We ran DFT-PBEsol on the band of the O-H stretch of hydrogen-bonded OH bonded to Si (one mode per cell) at the reacting site after the step Ta-O-H* + HfCl4 → Ta-O-HfCl3* + HCl (earlier: TaCl5 binds at O-H and loses Cl as HCl, then H2O replaces the grafted group's Cl with OH, releasing HCl (four times)) on α-cristobalite SiO2(101) with 4.9 single silanols per nm² (1.6 nm² cell) (remark: the product may have lower forms) and found that its bond length averaged over the stretching bonds is 0.995 Å.